Calculated properties

Ti-Ir-Zn-Al compound TiIrZnAl [#216]
functional: PET-OMat-S (machine-learned potential)
enthalpy of formation: -0.67 eV per atom